Computed values

cubic gallium phosphide, Nb-on-Ga substitution (Nb_Ga), charge +2, atom: Ga with 4 P at 2.35 to 2.43 Å, 3.9 Å from the defect by PBEsol ΔSCF on r²SCAN geometries (remark: such values missed their lab check, which had only other elements; one k-point can split like atoms by about 0.3 eV; less sure, as charge may have moved towards the hole) → Ga 2p core-level shift relative to the perfect crystal 0.56 eV
non-crystalline Ga-Zn oxide of metal composition Ga:Zn = 1:5, Ga atom (neighbours O at 1.83, 1.84, 1.85 and 1.90 Å; nearest metal Zn at 2.73 Å; 3.41 Å from the defect) at interstitial H (charge +1; as a hydroxyl; nearest metals Zn at 2.5 Å, Zn at 2.5 Å, Zn at 2.6 Å, Zn at 2.8 Å and Zn at 2.9 Å) by LAK ΔSCF on r²SCAN geometries (remark: not checked against measurements; a learned potential made the glass; includes a lasting rearrangement of the glass; without the cell's charged background, about 0.2 eV higher per unit of positive charge) → Ga 2p XPS binding energy shift vs. the mean over Ga atoms in the defect-free film 0.57 eV
amorphous In-Ga oxide (In:Ga = 1:5), metal with a share of the trapped electrons at an O vacancy (charge 0) by r²SCAN ΔSCF (remark: not checked against measurements; a learned potential made the glass; some sites include a lasting rearrangement of the glass) → site-averaged Ga 2p CLS (50 Ga sites, site BE minus mean Ga BE in the defect-free film) -0.44 eV, ΔE_B(Ga 2p) relative to the Ga average in the defect-free film (minimum of 50 Ga sites) -1.31 eV, Ga 2p core-level shift (CLS) from the mean Ga 2p BE of the defect-free film, maximum across the 50 sites that are Ga 0.03 eV, 1-standard-deviation spread of the Ga 2p XPS chemical shift over the 50 sites at which that atom is gallium 0.30 eV, Ga 2p ⟨ΔE_b⟩ over the 40 sites with bonds to 3 O (zero at the mean Ga binding energy of the film without defects) -0.46 eV, Ga 2p ⟨ΔE_b⟩ over the 10 sites with bonds to 4 O (zero at the mean Ga binding energy of the film without defects) -0.40 eV
wurtzite GaN in P63mc, interstitial Ni, charge 0, atom: Ga with 3 N at 1.87 to 2.27 Å and 1 Ni at 2.08 Å, 2.1 Å from the defect by r²SCAN ΔSCF (remark: such values missed their lab check, which had only other elements) → Ga 2p core-level shift relative to the perfect crystal 0.05 eV, initial-state contribution to the Ga 2p core-level shift relative to the perfect crystal 0.38 eV, final-state relaxation contribution to the Ga 2p BE shift from the perfect-lattice value -0.33 eV
non-crystalline In-Ga oxide of metal composition In:Ga = 1:2, Ga atom (neighbours O at 1.86, 1.87 and 1.89 Å; H at 1.52 Å; nearest metal Ga at 3.03 Å; 1.52 Å from the defect) at an O vacancy holding one H (charge -1; as H on metal; the missing O was bonded to 3 Ga; nearest metals Ga at 2.0 Å, Ga at 2.0 Å, Ga at 2.6 Å, In at 3.2 Å and Ga at 3.3 Å) by r²SCAN ΔSCF (remark: not checked against measurements; a learned potential made the glass; metals trap two of the electrons, and in HSE06 such forms are almost never as stable as charge +1; without the cell's charged background, about 0.2 eV higher per unit of positive charge) → Ga 2p XPS binding energy shift vs. the mean over Ga atoms in the defect-free film -0.46 eV
beta-gallium(III) oxide in C2/m, Ti–O defect pair (Ti_Ga–Oᵢ), charge +1, on the Ga site with 6 O at 1.94 to 2.07 Å and the O site with 3 Ga at 1.84 to 1.94 Å, atom: Ga with 5 O at 1.81 to 2.08 Å, 2.1 Å from the defect by HSE06 ΔSCF on r²SCAN geometries (remark: such values missed their lab check, which had only other elements) → Ga 2p BE shift referenced to the same crystallographic site in the pristine host 0.86 eV, Ga 2p BE shift referenced to the mean over Ga sites in the pristine host 0.90 eV
a-HfO₂ on a-InGa₃Zn₂O₈, Ga atom (bonded to 5 O at 1.84 to 2.08 Å; 2.5 Å from the defect's centre; 5.7 Å into the amorphous InGa3Zn2O8 from the other interface) at an O vacancy with added 2 H (charge +4; 6.2 Å into the amorphous InGa3Zn2O8 from the interface) in a stack by PBEsol ΔSCF on HSE06 geometries (remark: atoms' shifts narrowly missed their lab check; one small model of the interface; includes a wider rearrangement of the stack; atoms move off their sites; the passivant doesn't stay bonded at the defect) → Ga 2p chemical shift from the average binding energy in the bulk-like region of the amorphous InGa₃Zn₂O₈ in the absence of the defect 0.48 eV, Ga 2p ΔBE (initial-state part, ref. mean BE inside a-InGa₃Zn₂O₈ without the defect) 0.48 eV, total minus initial-state Ga 2p BE shift, both measured from the mean line inside the amorphous InGa₃Zn₂O₈ with the defect absent 0.00 eV
non-crystalline Ga-Zn oxide of metal composition Ga:Zn = 2:1, Ga atom (with a share of the trapped electrons; neighbours O at 1.87, 1.89 and 1.91 Å; nearest metal Ga at 2.42 Å; 1.74 Å from the defect) at an O vacancy holding one H (charge -1; as H on metal; the missing O was bonded to 3 Ga; nearest metals Ga at 1.5 Å, Ga at 1.7 Å, Ga at 2.1 Å, Zn at 3.6 Å and Ga at 3.6 Å) by LAK ΔSCF on r²SCAN geometries (remark: not checked against measurements; a learned potential made the glass; metals trap two of the electrons; without the cell's charged background, about 0.2 eV higher per unit of positive charge) → Ga 2p XPS binding energy shift vs. the mean over Ga atoms in the defect-free film -0.80 eV
a-HfO₂ on a-InGaZnO₄, Ga atom (bonded to 5 O at 1.85 to 2.09 Å; 2.2 Å from the defect's centre; 3.2 Å into the amorphous InGaZnO4 from the interface) at interstitial H (charge +1; 1.0 Å into the amorphous InGaZnO4 from the interface) in a stack by r²SCAN ΔSCF on HSE06 geometries (remark: atoms' shifts narrowly missed their lab check; one small model of the interface) → Ga 2p CLS vs. the same atom with the defect absent 0.68 eV
amorphous indium gallium zinc oxide with an atomic ratio of In:Ga:Zn = 1:3:6, nearest metal to an H on metal at an O vacancy holding one H (charge -1; with two electrons trapped on metals) by HSE06 ΔSCF on r²SCAN geometries (remark: not checked against measurements; a learned potential made the glass; without the cell's charged background, about 0.2 eV higher per unit of positive charge; most sites may ionize in a larger cell; most sites are probably less stable than at charge +1) → site-averaged Ga 2p CLS (11 Ga sites, site BE minus mean Ga BE in the defect-free film) 0.05 eV, ΔE_B(Ga 2p) relative to the Ga average in the defect-free film (minimum of 11 Ga sites) -0.38 eV, Ga 2p core-level shift (CLS) from the mean Ga 2p BE of the defect-free film, maximum across the 11 sites that are Ga 0.53 eV
amorphous indium gallium zinc oxide with an atomic ratio of In:Ga:Zn = 1:2:1, metal with a share of the trapped electrons at interstitial H (charge -1; with two electrons trapped on metals) by LAK ΔSCF on r²SCAN geometries (remark: not checked against measurements; a learned potential made the glass; without the cell's charged background, about 0.2 eV higher per unit of positive charge; some sites may ionize in a larger cell; most sites include a lasting rearrangement of the glass; most sites are probably less stable than at charge +1) → site-averaged Ga 2p CLS (17 Ga sites, site BE minus mean Ga BE in the defect-free film) -0.50 eV, ΔE_B(Ga 2p) relative to the Ga average in the defect-free film (minimum of 17 Ga sites) -1.23 eV, Ga 2p core-level shift (CLS) from the mean Ga 2p BE of the defect-free film, maximum across the 17 sites that are Ga 0.03 eV, site-averaged In 3d CLS (27 In sites, site BE minus mean In BE in the defect-free film) -0.41 eV, ΔE_B(In 3d) relative to the In average in the defect-free film (minimum of 27 In sites) -0.93 eV, In 3d core-level shift (CLS) from the mean In 3d BE of the defect-free film, maximum across the 27 sites that are In 0.38 eV